First-principles data

The (11-1) surface plane of La₂Ir₂Al in #15 was studied in RPBE, where its RPBE molecular adsorption energy of N₂ equals -0.70 eV.

The (110) surface plane of YNiZn₁₁ in #12 was studied in RPBE, where its RPBE molecular adsorption energy of N₂ equals -0.30 eV.

Within RPBE, the (111) surface of SmCo2RuB2 in Cmmm is found to have a RPBE molecular adsorption energy of N₂ of -0.90 eV.

The (001) surface of W2Os3Ir3 in P21/m was studied in RPBE, where its RPBE molecular adsorption energy of N₂ equals -0.20 eV.

The (112) surface plane of Sc₂Ni₂In in #71 was studied in RPBE, where its RPBE molecular adsorption energy of N₂ equals -0.29 eV.

Within RPBE, the (001) surface plane of La₂PbBi in #141 is found to have a RPBE molecular adsorption energy of N₂ of -0.51 eV.

Within RPBE, the (010) surface plane of Er₃Ru₂GaGe₂ in #63 is found to have a RPBE molecular adsorption energy of N₂ of -0.81 eV.

Within RPBE, the (120) surface of Ta2FeNiGe2 in Pmn21 is found to have a RPBE molecular adsorption energy of N₂ of -0.36 eV.